First-principles data

Within GGA-PBEsol, CoRuTaZn (F-43m) (remark: doubtful) is found to have a λ_e-ph of 0.050 and an electron mean free path (EMFP) at 300 K of 38.27 nm.

YCuZnAl (R3m) (on the lattice of CaCuZnAl) was studied in GGA-PBEsol, where its room-temperature resistivity equals 27.8 micro-ohm cm.

LiNaNb2O4 (P-6m2) (SL with (m, n) = (2, 2)) was studied in r²SCAN, where its harmonic average of the effective mass of holes over crystal directions equals 0.672 m0.

Ge5S4Se (R-3m) was studied in GGA-PBEsol, where its G_H equals 52.66 GPa, its Hill Young's modulus E_H equals 126.5 GPa, its c11 equals 136.9 GPa, its c12 equals 28.49 GPa, its c13 equals 46.98 GPa and its c33 equals 117.1 GPa.

Within PET-OMat-S (machine-learned potential), GaNb2Sb2Sn (P-4m2) is found to have a V/N of 20.8 Å³/atom.

hexagonal hafnium diboride was studied in rVV10 (remark: without LO-TO splitting), where its highest optical phonon frequency at Γ equals 798 1/cm.

AuC2N3 (Cmcm) was studied in r2SCAN+D3(BJ) (remark: doubtful), where its ⟨d_NN⟩ (Au site, 2-fold coordination) equals 1.957 Å.

B20 GeRu (biaxial ε_∥ = +1.5%, (111) plane) was studied in r²SCAN, where its V/N equals 14.6 Å³/atom.

Within r2SCAN+D3(BJ), Se6Sn2Ti (C2/m) (uniaxial strain ε = -2.4% along [010]) (remark: without LO-TO splitting) is found to have a highest optical phonon frequency at Γ of 277 1/cm.

Within r²SCAN, Ca2Rh2Ag (C2/m) is found to have a unit cell dimension a of 7.012 Å, a b of 8.626 Å, a c lattice constant of 4.583 Å, a mass per unit volume of 6.229 g cm⁻³, a mean nearest-neighbour (NN) spacing of 2.708 Å and a mean nearest-neighbour (NN) distance of rhodium for a coordination number of 10 of 2.910 Å.

MgAg2PbS4 (P-42m) was studied in PET-OMAD-S (machine-learned potential), where its lowest zone-centre optic mode frequency (negative when imaginary) equals 40.68 1/cm.

CdHgMn2Te4 (P3m1) was studied in HSE (remark: not the ground state), where its calculated band gap equals 1.02 eV.